Simulation summary

According to PBE, MgSc4In2HfO12 (space group C2) (remark: doubtful) has a mh* (harmonic average over directions) of 2.671 m_e.